First-principles data

## LaPtSn (P6̄m2, hexagonal)
DFT (r2SCAN) results
lattice constant a: 4.702 Å
lattice constant c: 3.921 Å
density: 10.01 g/cm³
mean distance to the nearest neighbour: 2.926 Å
mean distance from La to its 12 nearest neighbours: 3.349 Å

## PbBe₃TeSSe₂ (Cm, monoclinic)
hybrid DFT (HSE06) results
computed smallest direct gap: 2.637 eV